Computed values

baddeleyite-type hafnia, W–Sr defect pair (W_Hf–Sr_Hf), in its lowest form at each charge | r²SCAN (remark: not checked against measurements) | relaxation volume ΔV_rel of the -2 charge state, Fermi energy at the valence band edge 13.5 Å³ | relaxation volume of the defect with charge -2, electron chemical potential at the CBM 11.8 Å³
wurtzite GaN (P63mc), Ca on Ga's site next to interstitial H, in its lowest form at each charge | HSE (remark: not checked against measurements) | relaxation volume ΔV_rel of the +1 charge state, Fermi energy at the valence band edge 14.0 Å³ | relaxation volume of the defect with charge +1, electron chemical potential at the CBM 20.1 Å³ | dE_f/dε_∥ ((001) biaxial strain, tension positive, charge state +1, EF = E_VBM) -309 meV/% | dE_f/dε for uniaxial stress ∥ [100] (ε > 0 in tension, q = +1, EF = E_VBM, min. over orientations) -108 meV/% | maximum strain derivative of the defect formation energy over orientations, uniaxial tension along [100], charge state +1, Fermi level at the VBM -101 meV/%
4H-silicon carbide, interstitial C paired with vanadium on the Si site, in its lowest form at each charge | r²SCAN (remark: the spin is unsure; not checked against measurements) | relaxation volume ΔV_rel of the +1 charge state, Fermi energy at the valence band edge 12.8 Å³ | relaxation volume of the defect with charge +1, electron chemical potential at the CBM 13.1 Å³ | dE_f/dε_∥ ((001) biaxial strain, tension positive, charge state +1, EF = E_VBM) -302 meV/% | rate of change of formation energy with axial tensile strain, stress applied along [100] only, charge +1, electron chemical potential at the valence band maximum -121 meV/%
zincite (zinc oxide), Ni in an interstitial position (Niᵢ), in the lowest form on its migration path | GGA-PBEsol (remark: a rival form or path lies close; not checked against measurements) | relaxation volume ΔV_rel of the +2 charge state, Fermi energy at the valence band edge 12.1 Å³ | relaxation volume of the defect with charge +2, electron chemical potential at the CBM 15.3 Å³
zincblende gallium arsenide, antisite Ga on the As sublattice (Ga_As), in its lowest form at each charge | DD-r²SCAN (remark: the spin is unsure) | defect relaxation volume for q = 0 7.1 Å³ | slope of the defect formation energy versus biaxial strain in the (001) plane (tensile positive) for charge state 0 -38 meV/% | dE_f/dε for uniaxial stress ∥ [110] (ε > 0 in tension, q = 0, min. over orientations) -50 meV/% | strain derivative of the defect formation energy for uniaxial stress along [110] (tensile strain positive), charge state 0, maximum over defect orientations 13 meV/%
β-Ga2O3 (C2/m), Ca on Ga's site next to Cl on O's site, in its lowest form at each charge | r²SCAN (remark: not checked against measurements) | defect relaxation volume for q = 0 21.8 Å³ | slope of the defect formation energy versus biaxial strain in the (001) plane (tensile positive) for charge state 0 -305 meV/% | strain derivative of the defect formation energy under uniaxial tension along [100], charge state 0 -65 meV/%
zinc-blende GaP (F-43m), Te on P's site next to a vacancy of Ga, in its lowest form at each charge | DD-r²SCAN (remark: not checked against measurements) | relaxation volume ΔV_rel of the -1 charge state, Fermi energy at the valence band edge 1.6 Å³ | relaxation volume of the defect with charge -1, electron chemical potential at the CBM 4.5 Å³ | lower bound over defect orientations of the formation energy change per unit tensile biaxial strain in the (001) plane, charge -1, Fermi level at VBM -13 meV/% | max. slope of formation energy vs. (001) biaxial tensile strain across orientational variants of the defect, q = -1, EF = VBM -10 meV/% | dE_f/dε for uniaxial stress ∥ [110] (ε > 0 in tension, q = -1, EF = E_VBM, min. over orientations) -37 meV/% | maximum strain derivative of the defect formation energy over orientations, uniaxial tension along [110], charge state -1, Fermi level at the VBM 25 meV/%
θ-Al2O3 (C2/m), interstitial S, in the lowest form on its migration path | GGA-PBEsol (remark: not checked against measurements) | relaxation volume ΔV_rel of the -2 charge state, Fermi energy at the valence band edge 17.4 Å³ | relaxation volume of the defect with charge -2, electron chemical potential at the CBM 3.0 Å³
cubic diamond (carbon), substitutional Mo (Mo_C), in its lowest form at each charge | HSE | relaxation volume ΔV_rel of the +1 charge state, Fermi energy at the valence band edge 13.9 Å³ | relaxation volume of the defect with charge +1, electron chemical potential at the CBM 14.8 Å³ | lower bound over defect orientations of the formation energy change per unit tensile biaxial strain in the (001) plane, charge +1, Fermi level at VBM -777 meV/% | max. slope of formation energy vs. (001) biaxial tensile strain across orientational variants of the defect, q = +1, EF = VBM -600 meV/% | dE_f/dε for uniaxial stress ∥ [110] (ε > 0 in tension, q = +1, EF = E_VBM, min. over orientations) -385 meV/% | maximum strain derivative of the defect formation energy over orientations, uniaxial tension along [110], charge state +1, Fermi level at the VBM -297 meV/%
wurtzite AlN (P63mc), B on Al's site next to Be on Al's site, in its lowest form at each charge | DD-r²SCAN (remark: not checked against measurements) | defect relaxation volume for q = 0 -11.0 Å³ | slope of the defect formation energy versus biaxial strain in the (001) plane (tensile positive) for charge state 0 205 meV/% | dE_f/dε for uniaxial stress ∥ [100] (ε > 0 in tension, q = 0, min. over orientations) 35 meV/% | strain derivative of the defect formation energy for uniaxial stress along [100] (tensile strain positive), charge state 0, maximum over defect orientations 107 meV/%
zincblende indium phosphide, H–Si defect pair (Hᵢ–Si_In), in its lowest form at each charge | DD-r²SCAN (remark: the pair may not be bound) | relaxation volume ΔV_rel of the +2 charge state, Fermi energy at the valence band edge 0.2 Å³ | relaxation volume of the defect with charge +2, electron chemical potential at the CBM 28.3 Å³ | lower bound over defect orientations of the formation energy change per unit tensile biaxial strain in the (001) plane, charge +2, Fermi level at VBM -28 meV/% | max. slope of formation energy vs. (001) biaxial tensile strain across orientational variants of the defect, q = +2, EF = VBM 13 meV/% | dE_f/dε for uniaxial stress ∥ [110] (ε > 0 in tension, q = +2, EF = E_VBM, min. over orientations) -38 meV/% | maximum strain derivative of the defect formation energy over orientations, uniaxial tension along [110], charge state +2, Fermi level at the VBM 10 meV/%
platinum dialuminide (Fm-3m, no. 225), N in an interstitial position (Nᵢ), having pushed one Pt off its site | r²SCAN | ΔV_rel, 192-site supercell -0.1 Å³ | minimum interatomic distance between the defect atom and Al 1.92 Å | Bader charge on the N point-defect atom -2.47 e
cubic boron arsenide, Ge on the B site (Ge_B), in its lowest form at each charge | DD-r²SCAN (remark: not checked against measurements) | relaxation volume ΔV_rel of the +1 charge state, Fermi energy at the valence band edge 16.2 Å³ | relaxation volume of the defect with charge +1, electron chemical potential at the CBM 15.1 Å³ | dE_f/dε_∥ ((001) biaxial strain, tension positive, charge state +1, EF = E_VBM) -225 meV/% | rate of change of formation energy with axial tensile strain, stress applied along [110] only, charge +1, electron chemical potential at the valence band maximum -111 meV/%
alpha-quartz silica (P3₂21, no. 154), Na–Mg defect pair (Naᵢ–Mg_Si), in its lowest form at each charge | HSEsol (remark: not checked against measurements) | relaxation volume ΔV_rel of the -1 charge state, Fermi energy at the valence band edge 35.3 Å³ | relaxation volume of the defect with charge -1, electron chemical potential at the CBM 18.6 Å³ | dE_f/dε_∥ ((001) biaxial strain, tension positive, charge state -1, EF = E_VBM) -168 meV/% | dE_f/dε for uniaxial stress ∥ [100] (ε > 0 in tension, q = -1, EF = E_VBM, min. over orientations) -121 meV/% | maximum strain derivative of the defect formation energy over orientations, uniaxial tension along [100], charge state -1, Fermi level at the VBM -42 meV/%
zincblende boron nitride, vacancy–Be defect pair (V_B–Be_B), in its lowest form at each charge | DD-r²SCAN (remark: the spin is unsure; not checked against measurements) | defect relaxation volume for q = 0 5.0 Å³ | lowest (most negative or least positive) strain derivative of the formation energy among defect orientations, (001) biaxial tension, q = 0 -218 meV/% | largest (most positive or least negative) strain derivative of the formation energy among defect orientations, (001) biaxial tension, q = 0 -172 meV/% | dE_f/dε for uniaxial stress ∥ [110] (ε > 0 in tension, q = 0, min. over orientations) -123 meV/% | strain derivative of the defect formation energy for uniaxial stress along [110] (tensile strain positive), charge state 0, maximum over defect orientations -50 meV/%
rhodium silicide (Pnma, no. 62), V_Si–C complex, C next to 5 Rh | r²SCAN (remark: rough, from a coarse k-mesh) | Ω_rel -4.4 Å³
palladium (Fm-3m, no. 225), He in an interstitial position (Heᵢ), another low site, He next to 3 Pd, 1.42 Å from the nearest ideal Pd site | r²SCAN (remark: run without spin, though r2SCAN would give the crystal moments; rough, from a coarse k-mesh) | Ω_rel 10.3 Å³
ordered Hf₀.₅Zr₀.₅O₂ (Pc, no. 7), W–Si defect pair (W_Hf–Si_Hf), an ordered alloy, in its lowest form at each charge | HSE (remark: not checked against measurements) | defect relaxation volume for q = 0 -0.4 Å³
rocksalt magnesium oxide, vanadium on the Mg site, in its lowest form at each charge | r²SCAN (remark: not checked against measurements) | relaxation volume ΔV_rel of the +1 charge state, Fermi energy at the valence band edge 0.5 Å³ | relaxation volume of the defect with charge +1, electron chemical potential at the CBM 10.3 Å³
trinickel aluminide (Pm-3m, no. 221), I in an interstitial position (Iᵢ), another low site, I takes a site of Al and pushes that atom out, I next to 12 Ni, one Al atom moved from its own site to a site of Ni, host Ni displaced off the lattice sites, 0.04 Å from the nearest ideal Al site | r²SCAN (remark: run without spin, though r2SCAN would give the crystal moments; rough, from a coarse k-mesh) | Ω_rel 30.7 Å³
diamond cubic silicon, Sn–Se defect pair (Sn_Si–Se_Si), in its lowest form at each charge | r²SCAN | relaxation volume ΔV_rel of the +1 charge state, Fermi energy at the valence band edge 16.6 Å³ | relaxation volume of the defect with charge +1, electron chemical potential at the CBM 13.8 Å³ | dE_f/dε_∥ ((001) biaxial strain, tension positive, charge state +1, EF = E_VBM) -127 meV/% | dE_f/dε for uniaxial stress ∥ [110] (ε > 0 in tension, q = +1, EF = E_VBM, min. over orientations) -72 meV/% | maximum strain derivative of the defect formation energy over orientations, uniaxial tension along [110], charge state +1, Fermi level at the VBM -47 meV/%
beta-silicon nitride (P6₃/m, no. 176), C–C defect pair (C_N–C_N), in its lowest form at each charge | DD-r²SCAN (remark: not checked against measurements) | defect relaxation volume for q = 0 4.1 Å³ | slope of the defect formation energy versus biaxial strain in the (001) plane (tensile positive) for charge state 0 -322 meV/% | strain derivative of the defect formation energy under uniaxial tension along [100], charge state 0 -93 meV/%
sinoite (disilicon dinitride oxide), O–N defect pair (O_N–N_O), in its lowest form at each charge | DD-r²SCAN (remark: not checked against measurements) | relaxation volume ΔV_rel of the -2 charge state, Fermi energy at the valence band edge 1.8 Å³ | relaxation volume of the defect with charge -2, electron chemical potential at the CBM -18.4 Å³ | dE_f/dε_∥ ((001) biaxial strain, tension positive, charge state -2, EF = E_VBM) 50 meV/% | rate of change of formation energy with axial tensile strain, stress applied along [100] only, charge -2, electron chemical potential at the valence band maximum 44 meV/%
zincblende Si₀.₅Ge₀.₅ (F-43m, no. 216), Re on the Si site (Re_Si), an ordered alloy, in its lowest form at each charge | HSE (remark: not checked against measurements) | relaxation volume ΔV_rel of the -1 charge state, Fermi energy at the valence band edge 2.9 Å³ | relaxation volume of the defect with charge -1, electron chemical potential at the CBM 5.7 Å³ | dE_f/dε_∥ ((001) biaxial strain, tension positive, charge state -1, EF = E_VBM) -20 meV/% | rate of change of formation energy with axial tensile strain, stress applied along [110] only, charge -1, electron chemical potential at the valence band maximum -9 meV/%
bixbyite indium(III) oxide (Ia-3, no. 206), O–Sn defect pair (Oᵢ–Sn_In), in its lowest form at each charge | HSE (remark: not checked against measurements) | relaxation volume ΔV_rel of the +1 charge state, Fermi energy at the valence band edge 6.6 Å³ | relaxation volume of the defect with charge +1, electron chemical potential at the CBM 12.5 Å³ | lower bound over defect orientations of the formation energy change per unit tensile biaxial strain in the (001) plane, charge +1, Fermi level at VBM -96 meV/% | max. slope of formation energy vs. (001) biaxial tensile strain across orientational variants of the defect, q = +1, EF = VBM -43 meV/% | dE_f/dε for uniaxial stress ∥ [110] (ε > 0 in tension, q = +1, EF = E_VBM, min. over orientations) -81 meV/% | maximum strain derivative of the defect formation energy over orientations, uniaxial tension along [110], charge state +1, Fermi level at the VBM 16 meV/%
rhombohedral perovskite LAO, Sr on the La site (Sr_La), in its lowest form at each charge | HSE (remark: rough, as the host's stress is far from linear; not checked against measurements) | relaxation volume ΔV_rel of the -1 charge state, Fermi energy at the valence band edge 0.3 Å³ | relaxation volume of the defect with charge -1, electron chemical potential at the CBM 1.8 Å³ | dE_f/dε_∥ ((001) biaxial strain, tension positive, charge state -1, EF = E_VBM) 9 meV/% | rate of change of formation energy with axial tensile strain, stress applied along [100] only, charge -1, electron chemical potential at the valence band maximum 2 meV/%
hexagonal germania, Y–Al defect pair (Y_Ge–Al_Ge), in its lowest form at each charge | HSE (remark: not checked against measurements) | relaxation volume ΔV_rel of the -1 charge state, Fermi energy at the valence band edge 28.2 Å³ | relaxation volume of the defect with charge -1, electron chemical potential at the CBM 19.2 Å³
titanium disilicide (Cmcm, no. 63), interstitial C (Cᵢ) diffusion, at the highest saddle for diffusion within the (010) plane, C next to 3 Si and 1 Ti | r²SCAN (remark: rough, from a coarse k-mesh) | Ω_rel 11.6 Å³